When BiSbSe3 (space group R3m) is calculated with r2SCAN+rVV10 (remark: doubtful: it includes the strain energy of another functional's geometry), the ΔEf is -0.35 eV per atom.

We ran DFT-PBE on Pd_Ni in orthorhombic PtNiSi₂ (space group Pmc2₁, No. 26) (site fraction 1/8) and found that its density of states within about 0.4 eV of the Fermi energy is 0.269 states/eV per atom.

When the (100) surface of GaAl (space group C2/m) (4.7 Å film) is calculated with DFT-PBEsol, the average nearest-neighbor distance is 2.861 Å, the film thickness measured between the outermost atomic centers is 2.819 Å and the min. internuclear distance is 2.861 Å.

When the (100) facet of FeB-type hafnium monosilicide (6.8 Å slab) is calculated with rev-vdW-DF2, the calculated VBM–CBM gap is 0.00 eV.

When V_Bi[0] (site 1 of 5) in trigonal Bi₅SbSeTe₅ (space group P3m1, No. 156) (calculated in a cell of 36 atoms) is calculated with PBE+D3(BJ), the average outward breathing displacement of the defect's nearest neighbours is -0.087 Å and the maximum host-atom displacement Δr_max is 0.209 Å.

When Zr substituting for Hf in TiHfNbC3 (space group P3m1) (25% Zr) is calculated with DFT (r2SCAN), the density of states within about 0.4 eV of the Fermi energy is 0.245 states/eV per atom.

We ran DFT-PBEsol on Mn substituting for Rh in Ti2Ru3RhAl2 (space group P4/mmm) (1 in 4) and found that its cell parameter a is 3.025 Å, its c-axis length is 11.96 Å, its mean dopant-site bond length (CN = 14) is 2.795 Å and its relative change in volume per atom is -0.840 %.

We ran WC on a neutral Ti-on-Zr antisite in Zr3TiC4 (space group Pm-3m) (32-atom cell) and found that its density of states within about 0.4 eV of the Fermi energy is 0.170 states/eV per atom.

When rhombohedral ScLa₂FeO₆ (space group R3̄, No. 148) is calculated with PBE+U (remark: not the ground state), the calculated VBM–CBM gap is 1.87 eV.

We ran DFT-PBEsol on Nᵢ[0] in hexagonal ZrNbN₂ (space group P6̄m2, No. 187) (36-atom cell, μi = μi(pure element)) and found that its formation enthalpy is 3.35 eV.

We ran hybrid DFT (HSE06) on an atomically thin sheet of rhombohedral MgSbSe₃ (space group R3̄, No. 148) (3-layer slab) and found that its calculated minimum vertical band gap is 1.855 eV.

When orthorhombic In₃GaP₂As₂ (space group Fmm2, No. 42) is calculated with DFT-PBEsol, the cell volume per atom is 25.3 Å^3/atom.

We ran PET-OMAD-S (machine-learned potential) on the (100) facet of monoclinic GaAl₅ (space group C2/m, No. 12) (18.1 Å slab) and found that its surface energy σ is 1.06 J/m^2.

We ran DFT-PBE on V_In[0] (site 2 of 3) in trigonal ordered In₀.₅Ga₀.₅N (space group P3m1, No. 156) (calculated in a cell of 36 atoms) and found that its calculated highest occupied to lowest unoccupied eigenvalue gap is 0.000 eV.

We ran PET-OMat-S (machine-learned potential) on V_Ge[0] in monoclinic Si₂GeN₄ (space group P2₁/m, No. 11) (28-atom cell, μi = μi(pure element)) and found that its formation enthalpy is 8.79 eV.

We ran MS2 on cubic BaPbTiSnO₆ (space group F4̄3m, No. 216) and found that its cell volume per atom is 13.1 Å^3/atom.

We ran DFT-PBEsol on the (001) facet of cubic copper disulfide (space group Pa3̄, No. 205) (5.7 Å slab) and found that its surface energy σ is 0.33 J/m^2.

We ran DFT (LDA) on titanium nitride and found that its cell parameter a is 4.176 Å. Measurements on it find a = 4.244 Å.

We ran DFT-PBEsol on the (110) facet of cubic niobium monoxide (space group Pm3̄m, No. 221) (10.9 Å slab) and found that its work function Φ is 3.33 eV.

When an atomically thin sheet of SnPtS₄ is calculated with DFT (LDA), the electron affinity is 5.05 eV.

When V_S[0] (site 2 of 2) in a sheet of Hf₃S₄Se₂ (27-atom cell, μi = μi(pure element)) is calculated with DFT-PBEsol (remark: doubtful), the formation enthalpy is 3.35 eV.

We ran PET-MAD-S 1.6 (machine-learned potential) on InGaAsP (space group Pmn21) and found that its cell volume per atom is 24.2 Å^3/atom.

When the (112̄0) facet of trigonal ordered Cd₀.₅Hg₀.₅Se (space group P3m1, No. 156) (8.7 Å slab) is calculated with revPBE, the electron affinity is 4.14 eV.

We ran DFT (r2SCAN) on Zn substituting for B in alpha-Li3BN2 (1 in 4) and found that its substitutional energy is 5.43 eV.

We ran r2SCAN+D3(BJ) on monoclinic MoW₂S₆ (space group Cm, No. 8) and found that its cell volume per atom is 17.9 Å^3/atom.

We ran DFT-PBEsol on the (001) facet of orthorhombic cadmium metastannate (11.0 Å slab) and found that its IP is 6.67 eV.

We ran DFT-PBE on Sb_W (site 1 of 2) in trigonal WSiC₂ (space group P3m1, No. 156) (site fraction 1/8) and found that its density of states within about 0.4 eV of the Fermi energy is 0.296 states/eV per atom.

We ran DFT-PBE on the (111) surface of Co (space group Fm-3m) (16.0 Å film) (remark: doubtful: it includes the strain energy of another functional's geometry) and found that its surface energy σ is 2.08 J/m^2. As measured, Co (Fm-3m) has a mean surface energy of 2.282 J/m² (high temperature, near melting point).

When an atomically thin sheet of hexagonal niobium diselenide (space group P6₃/mmc, No. 194) (1-layer slab) is calculated with optB88-vdW, the density of states within about 0.2 eV of the Fermi energy is 0.939 states/eV per atom.

We ran DFT (LDA) on the (11-20) surface of Mg2SSe (space group R3m) (8.3 Å film) (remark: doubtful: it includes the strain energy of another functional's geometry) and found that its surface energy σ is 0.60 J/m^2.

When P_C in tetragonal Ge₃C (space group P4̄m2, No. 115) (site fraction 1/8) is calculated with GFN1-xTB (tight binding), the density of states within about 0.4 eV of the Fermi energy is 0.137 states/eV per atom.

We ran DFT (r2SCAN) on rhombohedral RuCoNiPdSi₈ (space group R3m, No. 160) (remark: doubtful: the cell and its end members may not have kept one structure) and found that its energy of mixing ΔE_mix (reference states: RuCoNi₂Si₈ and RuCoPd₂Si₈, both in space group R3̄m) is 3.913 meV/atom.